Relaxed structures from a DFT study of F on C's site at the Si core of the Frank partial of vacancy type in SiC (P63mc)

They can include metastable forms and reference structures, such as a clean host or a free molecule. Learned potentials proposed many of the starting structures, and made any amorphous part.

The defect in the dipole's cell (C359FSi360, charge -1), relaxed in r2SCAN:
720
Lattice="15.9459 -19.0004 0.0069 16.0182 19.0004 0.1043 0 0 12.3107" pbc="T T T"
C 14.19 -6.492 0.046
C 19.471 -6.552 0.055
Si 15.975 -5.932 0.057
C 16.017 -4.062 0.084
C 10.704 -3.712 0.063
Si 17.78 -3.439 0.08
Si 12.542 -3.338 0.092
C 17.848 -1.567 0.105
Si 16.115 -0.935 0.127
C 16.102 0.93 0.149
C 8.988 2.869 0.116
C 24.69 2.951 0.12
C 14.285 3.414 0.146
C 19.486 3.414 0.131
Si 10.731 3.753 0.146
Si 21.252 3.96 0.126
Si 16.026 4.058 0.132
C 10.689 5.613 0.11
Si 7.123 5.754 0.064
C 21.279 5.829 0.11
C 16.008 5.933 0.113
Si 23.082 6.295 0.097
Si 12.458 6.384 0.112
Si 17.772 6.567 0.106
C 7.132 7.662 0.061
C 12.469 8.263 0.093
C 17.769 8.461 0.091
Si 10.662 8.696 0.083
Si 15.993 9.08 0.09
C 10.664 10.579 0.063
C 12.681 -1.512 0.168
Si 10.973 -0.868 0.223
C 21.259 0.902 0.199
Si 19.524 1.542 0.161
Si 14.374 1.552 0.18
C 11.035 0.921 0.28
Si 9.217 1.027 0.391
Si 6.36 0.229 1.228
C 7.997 -3.324 1.412
Si 4.463 -2.308 1.43
Si 24.008 -0.882 1.355
C 4.502 -0.358 1.358
C 16.804 -16.749 1.493
C 18.63 -14.197 1.528
C 13.252 -14.031 1.526
Si 15.046 -13.482 1.529
Si 20.415 -13.513 1.55
C 15.049 -11.568 1.549
C 9.731 -11.123 1.535
Si 13.286 -10.832 1.545
C 7.946 -8.401 1.514
Si 11.512 -8.156 1.546
C 6.166 -5.682 1.486
Si 7.97 -5.232 1.47
C 2.636 -2.904 1.461
Si 25.45 -2.811 1.542
Si 0.817 0.326 1.454
C 6.356 2.288 1.483
Si 2.68 2.881 1.483
C 20.407 -11.584 1.572
Si 18.613 -10.993 1.562
C 18.599 -9.095 1.576
C 13.265 -8.938 1.558
C 23.927 -8.734 1.594
Si 16.829 -8.457 1.573
Si 22.123 -8.289 1.585
C 16.837 -6.569 1.593
C 22.122 -6.418 1.59
C 11.515 -6.272 1.559
Si 18.603 -5.936 1.596
Si 13.334 -5.835 1.587
Si 23.87 -5.662 1.583
C 18.629 -4.067 1.615
C 13.389 -3.985 1.626
C 23.846 -3.828 1.566
Si 15.173 -3.418 1.63
Si 20.378 -3.406 1.606
Si 9.815 -3.013 1.606
C 29.126 -2.925 1.591
C 20.453 -1.55 1.627
Si 18.701 -0.938 1.647
C 30.934 -0.301 1.587
Si 27.501 0.584 1.647
C 27.425 2.52 1.626
Si 29.233 3.049 1.617
Si 8.04 3.314 1.63
Si 23.879 3.727 1.647
C 8.034 5.225 1.615
C 23.935 5.597 1.629
C 18.638 5.93 1.648
Si 25.752 5.968 1.633
Si 9.78 6.108 1.641
Si 15.125 6.541 1.649
Si 20.418 6.495 1.642
C 9.8 7.993 1.624
Si 7.985 8.387 1.601
C 15.122 8.428 1.632
C 20.419 8.381 1.628
Si 23.996 8.704 1.627
Si 13.329 8.953 1.629
Si 18.658 9.071 1.627
C 13.318 10.854 1.61
C 18.644 10.972 1.613
Si 11.509 11.323 1.6
Si 22.204 11.404 1.612
Si 16.862 11.632 1.61
C 11.495 13.243 1.586
C 16.846 13.555 1.595
Si 13.223 14.099 1.591
Si 18.644 14.17 1.588
Si 14.99 16.758 1.581
C 15.262 -1.554 1.669
Si 13.539 -0.914 1.703
C 13.554 0.929 1.732
C 18.646 0.925 1.677
Si 16.927 1.562 1.685
C 11.674 3.326 1.696
C 22.085 3.328 1.679
C 16.882 3.441 1.672
Si 13.405 3.995 1.683
Si 18.633 4.053 1.664
C 13.37 5.848 1.655
C 9.945 -1.179 1.792
Si 11.819 1.511 1.793
Si 22.13 1.476 1.808
C 8.761 -0.07 2.042
F 25.913 0.382 1.951
C 7.283 -0.564 2.614
Si 7.182 -2.515 2.906
Si 3.58 0.306 2.933
C 14.079 -16.683 3.048
Si 15.9 -16.09 3.042
C 8.831 -5.958 3.027
Si 5.315 -4.954 3.018
C 5.349 -3.007 2.979
C 1.741 -0.324 2.981
C 3.6 2.239 3.012
Si 5.413 2.911 3.032
C 15.93 -14.167 3.063
Si 17.725 -13.551 3.071
Si 12.386 -13.306 3.07
C 17.724 -11.634 3.095
C 12.387 -11.391 3.083
Si 15.947 -10.968 3.092
Si 21.269 -10.876 3.117
Si 10.637 -10.583 3.074
C 15.936 -9.074 3.107
C 21.255 -8.987 3.119
C 10.6 -8.688 3.078
Si 14.177 -8.37 3.102
Si 19.475 -8.428 3.117
Si 24.798 -8.015 3.129
Si 8.847 -7.861 3.051
C 14.19 -6.491 3.123
C 19.48 -6.541 3.132
C 24.799 -6.14 3.118
Si 15.976 -5.93 3.135
Si 21.236 -5.849 3.13
Si 10.658 -5.577 3.097
Si 26.509 -5.207 3.113
C 21.249 -3.984 3.138
C 10.704 -3.711 3.141
Si 22.983 -3.263 3.099
C 26.469 -3.245 3.092
Si 28.185 -2.309 3.129
C 23.126 -1.355 3.068
C 5.392 4.876 3.081
Si 7.123 5.755 3.142
C 7.131 7.663 3.138
C 10.662 10.582 3.138
Si 14.177 11.562 3.146
Si 19.542 11.58 3.149
C 14.153 13.501 3.132
C 19.532 13.502 3.131
Si 15.935 14.189 3.131
C 15.917 16.118 3.12
Si 17.74 16.751 3.104
C 16.019 -4.061 3.163
Si 17.783 -3.437 3.161
Si 12.542 -3.337 3.169
C 17.851 -1.566 3.189
C 12.681 -1.511 3.246
Si 16.116 -0.933 3.209
Si 21.306 -0.905 3.174
C 28.196 -0.251 3.17
Si 30.042 0.362 3.157
C 16.1 0.932 3.233
Si 19.464 1.551 3.224
C 8.988 2.869 3.194
C 24.702 3.093 3.205
Si 26.545 3.296 3.181
C 14.284 3.414 3.225
C 19.471 3.423 3.206
Si 10.731 3.753 3.224
Si 21.237 3.98 3.208
Si 16.025 4.059 3.212
C 26.609 5.226 3.169
C 10.689 5.613 3.188
C 21.274 5.843 3.183
C 16.007 5.934 3.192
Si 23.078 6.305 3.17
Si 12.458 6.385 3.19
Si 17.771 6.569 3.186
C 23.08 8.187 3.164
C 12.467 8.265 3.171
C 17.769 8.463 3.17
Si 10.66 8.698 3.16
Si 21.325 8.942 3.165
Si 15.993 9.081 3.168
C 21.306 10.837 3.153
C 15.976 10.984 3.151
Si 10.974 -0.868 3.301
C 21.153 0.914 3.26
Si 14.372 1.553 3.261
C 11.036 0.921 3.359
Si 9.218 1.027 3.469
Si 24.118 1.376 3.501
Si 6.36 0.229 4.306
C 4.502 -0.358 4.437
Si 7.97 -5.232 4.548
C 7.997 -3.323 4.489
C 2.636 -2.904 4.539
Si 4.463 -2.308 4.508
Si 0.821 0.325 4.54
C 16.806 -16.75 4.573
C 18.63 -14.197 4.606
C 13.246 -14.038 4.603
Si 15.042 -13.487 4.606
Si 20.415 -13.513 4.627
C 15.048 -11.57 4.626
C 20.408 -11.583 4.648
C 9.736 -11.107 4.612
Si 18.613 -10.992 4.639
Si 13.29 -10.826 4.624
C 13.266 -8.933 4.635
C 7.945 -8.397 4.591
Si 11.512 -8.154 4.623
C 11.515 -6.271 4.636
C 6.165 -5.681 4.564
C 23.833 -3.862 4.643
Si 24.197 -1.069 4.639
C 6.356 2.288 4.561
Si 2.68 2.881 4.562
C 11.49 13.251 4.65
C 18.6 -9.093 4.652
C 23.927 -8.733 4.667
Si 16.83 -8.456 4.651
Si 22.12 -8.293 4.661
C 16.84 -6.568 4.67
C 22.116 -6.426 4.666
Si 18.606 -5.934 4.674
Si 13.334 -5.835 4.664
Si 23.86 -5.683 4.656
C 18.637 -4.065 4.693
C 13.389 -3.985 4.704
Si 15.173 -3.418 4.708
Si 20.387 -3.402 4.686
Si 9.815 -3.013 4.683
Si 25.48 -2.931 4.653
C 29.122 -2.926 4.669
C 15.262 -1.554 4.748
C 20.464 -1.549 4.713
Si 18.709 -0.934 4.73
C 30.949 -0.304 4.678
C 25.266 0.469 4.686
Si 27.196 0.547 4.682
C 27.388 2.519 4.702
Si 29.206 3.026 4.695
Si 8.04 3.314 4.708
C 22.077 3.378 4.748
Si 23.875 3.811 4.746
Si 18.634 4.053 4.748
C 8.034 5.225 4.693
C 23.935 5.653 4.719
C 13.37 5.848 4.732
C 18.639 5.931 4.729
Si 25.76 5.992 4.713
Si 9.779 6.108 4.719
Si 15.125 6.541 4.728
Si 20.419 6.497 4.725
C 9.8 7.993 4.701
Si 7.985 8.388 4.677
C 15.122 8.429 4.71
C 20.42 8.384 4.708
Si 23.996 8.708 4.705
Si 13.328 8.954 4.707
Si 18.659 9.072 4.706
C 13.316 10.856 4.687
C 18.644 10.973 4.691
Si 11.507 11.326 4.671
Si 22.204 11.406 4.69
Si 16.861 11.633 4.688
C 16.846 13.555 4.673
Si 13.221 14.102 4.667
Si 18.643 14.17 4.666
Si 14.99 16.757 4.661
Si 13.539 -0.914 4.782
C 13.554 0.929 4.814
C 18.647 0.928 4.768
Si 22.102 1.517 4.769
Si 16.928 1.562 4.773
C 11.674 3.326 4.774
C 16.882 3.441 4.753
Si 13.405 3.995 4.761
C 9.945 -1.179 4.869
Si 11.819 1.511 4.872
C 8.761 -0.07 5.12
C 7.284 -0.564 5.692
Si 7.182 -2.515 5.984
Si 3.58 0.305 6.013
C 14.062 -16.692 6.121
Si 15.889 -16.097 6.117
C 15.926 -14.171 6.14
Si 17.722 -13.554 6.148
Si 12.392 -13.298 6.147
Si 8.846 -7.86 6.13
C 8.83 -5.958 6.105
Si 5.315 -4.954 6.096
C 5.349 -3.007 6.057
C 1.742 -0.325 6.062
C 3.599 2.238 6.091
Si 5.413 2.911 6.11
C 17.724 -11.635 6.172
C 12.393 -11.384 6.16
Si 15.947 -10.969 6.169
Si 21.269 -10.878 6.194
Si 10.641 -10.577 6.153
C 15.936 -9.074 6.184
C 21.254 -8.991 6.196
C 10.601 -8.684 6.158
Si 14.177 -8.368 6.18
Si 19.474 -8.431 6.195
Si 24.799 -8.023 6.205
C 14.191 -6.49 6.201
C 19.477 -6.545 6.21
C 24.798 -6.153 6.193
Si 15.977 -5.93 6.212
Si 21.233 -5.859 6.209
Si 10.657 -5.577 6.175
Si 26.517 -5.238 6.202
C 16.021 -4.061 6.24
C 21.245 -3.999 6.219
C 10.703 -3.712 6.218
Si 17.785 -3.437 6.237
Si 12.542 -3.338 6.247
Si 22.983 -3.304 6.195
C 26.487 -3.309 6.193
Si 28.165 -2.318 6.205
C 23.137 -1.419 6.181
Si 21.338 -0.904 6.245
C 28.097 -0.269 6.204
Si 29.984 0.355 6.206
Si 26.553 3.323 6.244
C 5.391 4.875 6.159
C 26.618 5.251 6.248
Si 7.123 5.754 6.219
C 7.132 7.662 6.214
C 23.079 8.2 6.248
C 12.469 8.263 6.249
C 17.769 8.463 6.248
Si 10.662 8.697 6.237
Si 21.324 8.947 6.246
Si 15.993 9.08 6.246
C 10.664 10.58 6.214
C 21.305 10.84 6.231
C 15.976 10.984 6.229
Si 14.176 11.561 6.224
Si 19.541 11.581 6.227
C 14.15 13.5 6.209
C 19.531 13.503 6.209
Si 15.933 14.188 6.209
C 15.915 16.116 6.199
Si 17.738 16.749 6.183
C 17.853 -1.566 6.266
C 12.68 -1.512 6.323
Si 16.118 -0.934 6.287
C 16.103 0.931 6.317
C 21.246 0.915 6.314
Si 24.47 1.258 6.282
Si 19.521 1.543 6.299
Si 14.375 1.552 6.343
C 8.988 2.869 6.272
C 24.725 3.105 6.252
C 14.285 3.414 6.304
C 19.484 3.419 6.285
Si 10.731 3.753 6.302
Si 21.248 3.976 6.292
Si 16.026 4.058 6.291
C 10.689 5.613 6.265
C 21.277 5.844 6.27
C 16.008 5.933 6.27
Si 23.077 6.324 6.259
Si 12.458 6.384 6.267
Si 17.772 6.569 6.266
Si 10.973 -0.868 6.378
C 11.036 0.921 6.437
Si 9.218 1.027 6.547
Si 6.36 0.228 7.384
C 4.503 -0.359 7.515
C 16.797 -16.753 7.648
C 6.165 -5.681 7.642
Si 7.97 -5.232 7.626
C 7.997 -3.324 7.567
C 2.635 -2.905 7.617
Si 4.463 -2.309 7.586
Si 0.804 0.323 7.61
C 6.355 2.287 7.639
Si 2.675 2.879 7.638
C 18.627 -14.199 7.683
C 13.248 -14.037 7.68
Si 15.041 -13.488 7.684
Si 20.414 -13.515 7.705
C 15.049 -11.57 7.704
C 20.407 -11.585 7.726
C 9.737 -11.104 7.69
Si 18.612 -10.994 7.716
Si 13.291 -10.825 7.702
C 18.599 -9.096 7.729
C 13.266 -8.933 7.715
C 23.927 -8.74 7.745
Si 16.829 -8.457 7.729
C 7.946 -8.396 7.671
Si 22.119 -8.3 7.739
Si 11.512 -8.154 7.703
C 16.839 -6.569 7.748
C 22.116 -6.436 7.745
C 11.515 -6.271 7.715
Si 13.334 -5.835 7.743
Si 23.865 -5.704 7.737
C 23.839 -3.891 7.73
Si 25.482 -2.952 7.735
C 29.116 -2.93 7.745
Si 24.217 -1.069 7.712
C 30.915 -0.307 7.741
C 25.359 0.436 7.718
Si 27.226 0.524 7.749
C 11.495 13.23 7.736
Si 13.219 14.098 7.745
Si 18.643 14.17 7.744
Si 14.98 16.756 7.736
Si 18.605 -5.936 7.752
C 18.635 -4.066 7.77
C 13.389 -3.986 7.781
Si 15.172 -3.419 7.784
Si 20.386 -3.402 7.761
Si 9.814 -3.014 7.761
C 15.259 -1.555 7.823
C 20.47 -1.547 7.78
Si 18.717 -0.937 7.802
C 18.679 0.925 7.838
Si 22.268 1.464 7.842
Si 16.949 1.561 7.847
C 27.391 2.523 7.773
Si 29.201 3.026 7.769
Si 8.04 3.313 7.785
C 22.113 3.337 7.816
C 16.888 3.439 7.83
Si 23.895 3.788 7.796
Si 13.406 3.995 7.839
Si 18.64 4.048 7.823
C 8.033 5.225 7.77
C 23.943 5.641 7.792
C 13.37 5.847 7.81
C 18.641 5.928 7.807
Si 25.764 5.995 7.79
Si 9.78 6.107 7.796
Si 15.126 6.54 7.806
Si 20.42 6.497 7.804
C 9.801 7.992 7.779
Si 7.986 8.383 7.755
C 15.123 8.427 7.788
C 20.419 8.383 7.787
Si 23.997 8.711 7.787
Si 13.33 8.95 7.784
Si 18.659 9.072 7.785
C 13.32 10.85 7.765
C 18.644 10.972 7.769
Si 11.511 11.314 7.752
Si 22.204 11.406 7.769
Si 16.861 11.632 7.766
C 16.845 13.555 7.751
C 9.944 -1.18 7.947
Si 13.537 -0.914 7.859
C 13.555 0.928 7.892
C 11.674 3.326 7.852
Si 11.819 1.51 7.95
C 8.76 -0.07 8.198
C 7.283 -0.564 8.769
C 5.349 -3.008 9.134
Si 7.182 -2.516 9.062
C 1.734 -0.326 9.134
Si 3.576 0.305 9.088
C 14.059 -16.694 9.199
Si 15.885 -16.099 9.194
C 15.924 -14.173 9.219
Si 17.721 -13.555 9.226
Si 12.391 -13.303 9.223
C 12.391 -11.388 9.237
Si 15.946 -10.971 9.248
Si 10.64 -10.582 9.233
C 10.601 -8.687 9.238
Si 8.847 -7.86 9.209
C 8.831 -5.958 9.184
Si 5.315 -4.954 9.174
C 23.129 -1.441 9.235
Si 24.498 1.236 9.184
C 3.598 2.238 9.167
Si 5.412 2.91 9.187
C 5.391 4.875 9.237
C 17.723 -11.637 9.25
Si 21.269 -10.881 9.272
C 15.935 -9.076 9.263
C 21.253 -8.995 9.274
Si 14.176 -8.37 9.26
Si 19.473 -8.434 9.273
Si 24.802 -8.034 9.285
C 14.19 -6.492 9.28
C 19.475 -6.549 9.288
C 24.803 -6.169 9.274
Si 15.975 -5.932 9.29
Si 21.231 -5.866 9.286
Si 10.658 -5.578 9.254
Si 26.519 -5.249 9.282
C 16.018 -4.062 9.317
C 21.239 -4.005 9.295
C 10.703 -3.712 9.296
Si 17.78 -3.438 9.312
Si 12.542 -3.338 9.324
Si 22.98 -3.324 9.266
C 26.491 -3.322 9.273
Si 28.166 -2.323 9.284
C 17.845 -1.567 9.334
Si 21.335 -0.914 9.318
C 28.106 -0.275 9.291
Si 29.981 0.352 9.285
C 8.987 2.869 9.349
C 24.729 3.081 9.325
Si 26.555 3.313 9.317
C 26.617 5.242 9.325
C 10.689 5.612 9.343
Si 7.123 5.753 9.297
C 21.282 5.83 9.34
C 16.008 5.932 9.347
Si 23.083 6.302 9.334
Si 12.459 6.382 9.345
Si 17.773 6.566 9.342
C 7.132 7.661 9.293
C 23.081 8.186 9.326
C 12.47 8.261 9.326
C 17.769 8.461 9.326
Si 10.664 8.693 9.316
Si 21.326 8.942 9.324
Si 15.994 9.079 9.324
C 10.667 10.573 9.295
C 21.307 10.837 9.309
C 15.976 10.983 9.307
Si 14.176 11.559 9.302
Si 19.542 11.579 9.305
C 14.149 13.5 9.288
C 19.531 13.502 9.286
Si 15.932 14.188 9.287
C 15.912 16.117 9.275
Si 17.736 16.749 9.259
C 12.68 -1.512 9.401
Si 16.114 -0.935 9.359
C 16.113 0.93 9.39
C 21.272 0.907 9.382
Si 19.543 1.537 9.373
Si 14.38 1.552 9.418
C 14.287 3.413 9.381
C 19.492 3.413 9.359
Si 10.731 3.753 9.379
Si 21.262 3.957 9.35
Si 16.029 4.057 9.367
Si 10.973 -0.868 9.456
C 11.034 0.92 9.514
Si 9.217 1.026 9.625
Si 6.359 0.228 10.461
C 7.997 -3.324 10.645
C 4.501 -0.359 10.591
C 16.801 -16.752 10.724
C 7.946 -8.4 10.748
C 6.166 -5.682 10.72
Si 7.97 -5.232 10.704
C 2.635 -2.905 10.694
Si 4.462 -2.309 10.663
Si 24.184 -1.132 10.749
Si 0.81 0.324 10.687
C 25.3 0.393 10.721
C 6.355 2.287 10.716
Si 2.677 2.88 10.715
C 18.628 -14.198 10.761
C 13.241 -14.046 10.759
Si 15.038 -13.492 10.763
Si 20.414 -13.514 10.783
C 15.046 -11.573 10.783
C 20.407 -11.585 10.805
C 9.733 -11.12 10.769
Si 18.612 -10.995 10.794
Si 13.286 -10.831 10.781
C 18.598 -9.097 10.807
C 13.265 -8.937 10.794
C 23.927 -8.738 10.827
Si 16.828 -8.458 10.806
Si 22.118 -8.303 10.817
Si 11.512 -8.156 10.781
C 16.836 -6.571 10.825
C 22.113 -6.441 10.823
C 11.515 -6.272 10.793
Si 18.602 -5.939 10.829
Si 13.334 -5.836 10.821
Si 23.864 -5.718 10.812
C 18.627 -4.07 10.845
C 23.835 -3.913 10.803
Si 20.375 -3.409 10.835
Si 9.814 -3.014 10.839
Si 25.479 -2.975 10.81
C 29.119 -2.927 10.826
C 20.436 -1.552 10.84
C 30.924 -0.305 10.815
Si 27.196 0.519 10.814
C 27.379 2.499 10.85
Si 29.197 3.017 10.846
C 8.033 5.225 10.848
Si 7.986 8.384 10.834
C 13.319 10.852 10.843
C 18.645 10.971 10.846
Si 11.509 11.317 10.835
Si 22.205 11.404 10.846
Si 16.862 11.632 10.843
C 11.493 13.236 10.823
C 16.846 13.554 10.828
Si 13.219 14.097 10.825
Si 18.643 14.17 10.821
Si 14.983 16.755 10.814
C 13.388 -3.986 10.859
Si 15.172 -3.419 10.861
C 15.261 -1.555 10.9
Si 13.538 -0.915 10.935
Si 18.699 -0.937 10.871
C 18.687 0.927 10.918
Si 16.952 1.562 10.924
Si 8.04 3.313 10.863
C 11.674 3.326 10.929
C 22.093 3.336 10.898
C 16.89 3.439 10.907
Si 23.889 3.737 10.874
Si 13.405 3.995 10.916
Si 18.644 4.045 10.897
C 23.942 5.603 10.873
C 13.37 5.847 10.888
C 18.642 5.925 10.882
Si 25.758 5.973 10.866
Si 9.78 6.107 10.874
Si 15.125 6.54 10.882
Si 20.422 6.488 10.877
C 9.801 7.991 10.857
C 15.123 8.427 10.865
C 20.42 8.377 10.863
Si 23.997 8.704 10.863
Si 13.33 8.951 10.862
Si 18.659 9.069 10.861
C 9.944 -1.18 11.025
C 13.554 0.928 10.965
Si 11.819 1.51 11.026
Si 22.16 1.476 10.957
C 8.76 -0.07 11.275
C 7.283 -0.564 11.847
Si 7.181 -2.515 12.139
Si 24.28 1.12 12.107
C 5.349 -3.008 12.211
C 23.021 -1.503 12.235
C 1.739 -0.324 12.212
Si 3.579 0.306 12.165
C 3.599 2.239 12.244
C 14.07 -16.687 12.276
Si 15.896 -16.094 12.27
C 15.927 -14.17 12.296
Si 17.724 -13.553 12.303
Si 12.376 -13.321 12.3
C 17.724 -11.635 12.328
C 12.381 -11.402 12.315
Si 15.947 -10.97 12.324
Si 10.635 -10.587 12.309
C 15.936 -9.075 12.34
C 10.599 -8.691 12.314
Si 14.177 -8.371 12.336
Si 8.847 -7.862 12.286
C 8.831 -5.959 12.261
Si 10.658 -5.578 12.331
Si 5.315 -4.954 12.251
Si 22.952 -3.341 12.326
Si 5.413 2.911 12.265
C 5.391 4.875 12.314
Si 17.739 16.75 12.336
Si 21.269 -10.878 12.352
C 21.254 -8.99 12.355
Si 19.471 -8.435 12.351
Si 24.799 -8.023 12.369
C 24.8 -6.151 12.361
Si 21.224 -5.87 12.362
Si 26.514 -5.229 12.368
C 21.221 -4.018 12.369
C 26.484 -3.291 12.357
Si 28.172 -2.326 12.365
Si 21.283 -0.93 12.377
C 28.112 -0.258 12.373
Si 30.014 0.362 12.356
Si 26.535 3.254 12.398
C 26.595 5.197 12.405
C 23.08 8.18 12.4
Si 21.326 8.94 12.399
C 21.307 10.835 12.386
C 15.976 10.983 12.385
Si 14.177 11.56 12.379
Si 19.542 11.579 12.382
C 14.152 13.5 12.366
C 19.532 13.501 12.363
Si 15.934 14.188 12.364
C 15.916 16.118 12.352
